Computed values

crystal	system	method	remark	thermodynamic threshold energy at 0 K [eV]
gas-phase ion-pair formation e⁻ + Si(O)MeCl → Si(O)Me⁺ + Cl⁻ + e⁻	-	ωB97M-V//ωB97X-D3(BJ)	not checked against measurements	9.11
gas-phase dissociative ionization e⁻ + SiH2(PMe3) → SiH(PMe3) + H⁺ + 2 e⁻	-	B2GP-PLYP-D3(BJ)//ωB97X-D3(BJ)	not checked against measurements	16.73
gas-phase ion-pair formation e⁻ + GeHEt → GeEt⁺ + H⁻ + e⁻	-	ωB97M-V//ωB97X-D3(BJ)	not checked against measurements	8.88
the gas-phase dissociative ionization e⁻ + C2H5Cl → C2H5 + Cl⁺ + 2 e⁻	parent molecule: chloroethane	ωB97M-V//ωB97X-D3(BJ)	-	16.59
dissociative ionization of gas-phase HfHF2 by electron impact to give HfHF⁺ + F + 2e⁻	-	r2SCAN-D4//ωB97X-D3(BJ)	not checked against measurements	14.28
gas-phase ion-pair formation e⁻ + ZrCp(NMe2)2 → Zr(NMe2)2⁺ + Cp⁻ + e⁻	-	B2GP-PLYP-D3(BJ)//ωB97X-D3(BJ)	not checked against measurements	8.14
gas-phase ion-pair formation e⁻ + TiCl2(OtBu) → TiCl(OtBu)⁺ + Cl⁻ + e⁻	-	r2SCAN-D4//ωB97X-D3(BJ)	not checked against measurements	8.14
gas-phase ion-pair formation e⁻ + WCp(CO)(NO) → WCp(CO)⁺ + NO⁻ + e⁻	-	ωB97M-V//ωB97X-D3(BJ)	not checked against measurements; far from the other functionals; a ground state's spin is unsure	9.97